Calculated properties

D022 VAl3 (I4/mmm), (100) surface, 5.7 Å film by PBEsol → total magnetic moment per atom 0.11 μ_B/atom
chromium, slab model of the (001) surface, about 10 Å thick, with manganese in place of the outermost chromium by r2SCAN (remark: doubtful) → total magnetic moment per atom 0.82 μ_B/atom
Heusler FeCo2Ge (Fm-3m, #225), (1 1 0) facet, 8.0 Å thick film by PBE → total magnetic moment per atom 1.30 μ_B/atom
HfTi2VO8 (Cm, #8) by mBJ → total magnetic moment per atom 0.08 μ_B/atom